{"formula": "α-quartz silicon(IV) oxide", "sg": "P3_221, No. 154", "case": "Cu at an interstitial site (Cu_i), charge +2, spin 1/2, about C1 symmetry, nucleus: O with 2 Si at 1.65 to 1.67 Å and 1 Cu at 2.26 Å, 2.26 Å from the atom with the most spin", "xc": "HSE", "¹⁷O A_iso [MHz]": -19.3, "¹⁷O axial hyperfine parameter b with A∥ = a + 2b [MHz]": -6.56, "local spin population from Voronoi analysis [electrons]": 0.032, "s-orbital spin population in the atom's PAW sphere [electrons]": 0.002, "local p-channel spin population (PAW-sphere projection) [electrons]": 0.029}
{"formula": "monoclinic hafnium(IV) oxide", "sg": "P2_1/c, No. 14", "case": "Ru dopant on a Hf site (Ru_Hf), charge +2, spin 1, about C1 symmetry, nucleus: O with 1 Ru at 1.85 Å and 2 Hf at 2.25 to 2.26 Å, 1.85 Å from the atom with the most spin", "xc": "PBEsol on HSE06 geometries", "¹⁷O A_iso [MHz]": -5.61, "¹⁷O axial hyperfine parameter b with A∥ = a + 2b [MHz]": -10.5, "eQV_zz/h at the ¹⁷O nucleus [MHz]": -4.90, "local spin population from Voronoi analysis [electrons]": 0.183}